Computed values

## AlMn2Zn (110) surface (P4/mmm, No. 123), 7.7 Å film
DFT-LDA results
remark: doubtful: it includes the strain energy of another functional's geometry
surface energy: 2.51 J/m2

## C5HfTa2V2 (010) surface (Immm, No. 71), 4.4 Å film
DFT (PBEsol) results
surface energy: 1.83 J/m2